Formula & Case & Functional & Remark & Result \\
\hline
pristine (100) surface of TiN & reaction SiH3(NSi2H6) → SiH3* + NSi2H6* at a full inhibitor layer of aniline (bound by aniline → C6H6N* + ½ H2; 4.5 per nm²), less one molecule per cell,, 1.78 nm² periodic slab model & optB88-vdW//r2SCAN+rVV10 & not checked against measurements & reaction energy (from the separated reactants to the adsorbed products) -0.80 eV \\
hydroxyl-covered ($\bar{1}$11) face of monoclinic-phase HfO$_2$ with 2.3 singly coordinated and 2.3 bridging OH species per nm² & reaction O-[C3H9Si]* + MoO2Cl2 → O-MoO2Cl* + [C3H9Si]Cl at a full inhibitor layer of (dimethylamino)trimethylsilane (bound by SiMe3(NMe2) + H* → SiC3H9* + C2H7N; 3.1 per nm²), 1.31 nm² periodic slab model & HSE06-D3(BJ)//r2SCAN+rVV10 & not checked against measurements; an unconfirmed saddle & transition-state energy (relative to the separated reactants) 0.33 eV; activation barrier (from the adsorbed state) 0.85 eV \\
bare W(110) slab & bis(acetylacetonato)dioxomolybdenum adsorbed on a full inhibitor layer of aniline (bound by aniline → C6H6N* + ½ H2; 2.7 per nm²), less one molecule per cell,, 1.48 nm² periodic slab, gas held at 10 Pa & transition-state theory on r2SCAN+rVV10 & not checked against measurements; with estimated vibrations & log10 of the equilibrium fractional coverage by the intact molecule, ignoring reactions (250 °C) 0.0 \\